First-principles data

crystal; symmetry; case; method; remark; result; experimental value
W3S4Se2; -; 2D slab; HSE06@PBE; -; theoretical minimum direct energy gap 2.400 eV; -
BeLa2P2Te; P-6m2, No. 187; -; optB88-vdW; -; average volume per atom 32.1 A^3/atom; -
Co2GeSi; Pmn21; -; PBEsol; doubtful; electronic density of states near the Fermi level (within about 0.2 eV) 0.580 states/eV per atom; -
BiFe2SbO6; Cm, No. 8; -; PBE; -; "unit-cell parameter a 5.417 Å; b 5.380 Å; c-axis length 9.936 Å; D_calc 6.200 g/cc; average nearest-neighbor distance 1.964 Å; conventional unit cell angle β 95.25 degrees"; -
MgZn3O4; R3m; -0.5% biaxial strain in the (10-10) plane; rigid-ion Morse (force field); -; "strain energy Es 0.323 meV per atom; mean biaxial stress (tension positive) -0.866 GPa"; -
CuAgBr2; P-4m2; -; SevenNet-0+D3(BJ) (machine-learned potential); -; enthalpy of formation -0.38 eV atom⁻¹; -
InAlN2; Pmc21; -; LAK; -; average volume per atom 13.1 A^3/atom; -
MgNiO2; R-3m, No. 166; under biaxial strain of -1.2% in the (0001) plane; PW91; -; electron band mass 1.90 m₀; -
InGaPAs; Pm, No. 6; under biaxial strain of +1.2% in the (100) plane; PBEsol; -; "longest In bond length in the first coordination shell 2.637 Å; ε⊥ (normal to the (100) plane) -1.232 %"; -
InCrF4; P-43m; -; MACE-MPA-0 (machine-learned potential); -; frequency of the lowest Γ-point optical mode (negative values denote imaginary frequencies) 73.93 cm-1; -
NaPbSi; P63/mmc, No. 194; -; PBEsol; doubtful; electronic density of states near the Fermi level (within about 0.2 eV) 0.434 states/eV per atom; -
ordered ZnS0.75Te0.25; P3m1, No. 156; -; WC; -; theoretical minimum direct energy gap 0.150 eV; -
Hf2Ti6CN3; C2/m, No. 12; -4.5% [100] uniaxial strain; PET-MAD-S 1.6 (machine-learned potential); -; "strain energy Es 0.706 meV per atom; uniaxial stress (tension positive) 0.469 GPa"; -
MnFeNi6; P4/mmm; at 10 GPa; PBEsol; -; "unit-cell parameter a 3.447 Å; c-axis length 13.82 Å; D_calc 9.361 g/cc; average nearest-neighbor distance 2.428 Å; minimum first-shell distance around Fe 2.419 Å; longest Fe bond length in the first coordination shell 2.439 Å"; -
GaSb; -; fixed InSb cell; PBEsol; -; bulk modulus 17 GPa; unstrained GaSb (cubic, F-43m): bulk modulus 55 GPa
Pb2Sn2Se3S; I4/mmm; at 1 GPa; r2SCAN; -; average volume per atom 27.3 A^3/atom; -